Computed values

[r²SCAN+SOC] hexagonal ZrRh3Ge2 (space group P63/mmc): D(E) averaged from about 0.4 eV below to about 0.4 eV above E_F = 0.321 states/eV per atom
[MACE-MPA-0+D3(BJ) (machine-learned potential)] trigonal YSiTe3 (space group P-31m): atomic volume = 32 Å^3/atom
[DFT-PBEsol] Mg2ScZn (space group I4/mmm), (100) surface, 4.5 Å film: D(E) averaged from about 0.2 eV below to about 0.2 eV above E_F = 0.643 states/eV per atom
[DFT-PBEsol] tetragonal Pt9Pd2Zn (space group P4/mmm), neutral Pt-site vacancy (site 3 of 4), 48-atom supercell, elemental reference states: defect formation enthalpy ΔH_f = 1.5 eV
[PET-MAD-S 1.6+D3(BJ) (machine-learned potential)] InGaSb2 (space group I-42d): VRH shear modulus G = 24.67 GPa, E_Hill = 62.89 GPa, elastic modulus C11 = 68.96 GPa, elastic modulus C12 = 35.82 GPa, elastic modulus C13 = 35.64 GPa, elastic modulus C33 = 66.88 GPa
[HSEsol] Ta2Ru3Co3 (space group Pmm2): D(E) averaged from about 0.4 eV below to about 0.4 eV above E_F = 0.655 states/eV per atom
[r²SCAN0] monoclinic KLa2TaO6 (space group C2/m), F dopant on an O site (site 1 of 4), 1 of 24 replaced: theoretical largest eigenvalue gap in the neighborhood of the Fermi level = 4.214 eV, theoretical energy of the lowest unoccupied state relative to the highest occupied state = 1.981 eV, total magnetization of the cell = 1 μB, highest spin magnetic moment among all atomic sites = 0.050 μB
[DFT-PBEsol] LaRh2CoGa4 (space group R-3m), (11-20) surface, 10.4 Å film: E_vac − E_F = 4.2 eV
[revTPSS] hexagonal CaSb (space group P63/mmc), (10-10) face, 12.3 Å slab (remark: doubtful: the cells may differ in a second way, such as a distortion that only some of them made, so their differences needn't come from the stated change): E_vac − E_F = 3.0 eV
[DFT-r2SCAN] orthorhombic Mg4La2AuAg (space group Amm2), (110) face, 9.9 Å slab: mean nearest-neighbor separation = 2.847 Å, film thickness (nucleus to nucleus) = 9.355 Å, shortest interatomic contact = 2.711 Å
[DFT-r2SCAN] tetragonal SrTaIr2Al (space group I-4m2): lattice constant a = 4.232 Å, c lattice constant = 11.24 Å, volumetric mass density = 11.22 g/cm^3, mean nearest-neighbor separation = 2.714 Å, shortest interatomic contact = 2.572 Å
[DFT-PBEsol] trigonal La2Fe3 (space group P-3m1): atomic volume = 22 Å^3/atom
[DFT-HSE06] hexagonal V4ZnAlC2 (space group P-6m2), (11-20) face, 7.2 Å slab: D(E) averaged from about 0.2 eV below to about 0.2 eV above E_F = 0.453 states/eV per atom
[v2-sregTM] Hf2TiS5Se, sheet: electron affinity χ = 5.5 eV
[DSH] α-La2W2O9, Ta dopant on a La site (site 1 of 2), 1 of 4 replaced: theoretical largest eigenvalue gap in the neighborhood of the Fermi level = 4.385 eV, theoretical energy of the lowest unoccupied state relative to the highest occupied state = 1.231 eV
[DFT-r2SCAN] monoclinic AgCuAlGaSe4 (space group Pm): electron effective mass m* = 0.10 m_e
[OFR2] monoclinic Ta2W3Mo2 (space group C2/m), neutral Mo on the W site (8-fold site), 28-atom supercell, elemental reference states (remark: doubtful: it includes the strain energy of another functional's geometry): defect formation enthalpy ΔH_f = 0.0 eV
[DFT-HSE06] orthorhombic Hf2IrSi2 (space group Immm), (100) face, 7.5 Å slab: theoretical band gap = 0.0 eV
[DFT-PBEsol] ScZr3In3, (0001) film, ~12 Å thick, indexed on the ordered crystal's axes, outermost In replaced by Al: D(E) averaged from about 0.2 eV below to about 0.2 eV above E_F = 0.937 states/eV per atom
[DFT-HSE06] TaNb2Al (space group P4/mmm), (110) surface, 11.9 Å film: D(E) averaged from about 0.2 eV below to about 0.2 eV above E_F = 0.560 states/eV per atom
[r²SCAN+SOC] tetragonal Mg5PdCu4 (space group P4/mmm), (110) face, 8.8 Å slab: E_vac − E_F = 3.9 eV
[DFT-r2SCAN] hexagonal Ta5CN4 (space group P-6m2): D(E) averaged from about 0.4 eV below to about 0.4 eV above E_F = 0.288 states/eV per atom
[r²SCAN+D3(BJ)] monoclinic CdSbO2F (space group P21/m), sheet, 1-layer-thick film: formation enthalpy = -1.5 eV/atom
[DFT-r2SCAN] AgTl2VCl6, (10-10) film, thickness: approx. 12 Å, indexing: ordered cell: theoretical band gap = 0.7 eV